First-principles data

Calculations on an O vacancy near the interface of orthorhombic Hf0.5Zr0.5O2(100) on amorphous SiO2 (1.8 Å into the orthorhombic Hf0.5Zr0.5O2 from interface 2) with r2SCAN meta-GGA (remark: one site in one model; a metastable level in HSE06; the same calculation in HSE06 missed its lab check) yield an ε(0/-1) − E_VBM (orthorhombic Hf₀.₅Zr₀.₅O₂) of 4.15 eV and an ε(-1/-2) − E_VBM (orthorhombic Hf₀.₅Zr₀.₅O₂) of 4.10 eV.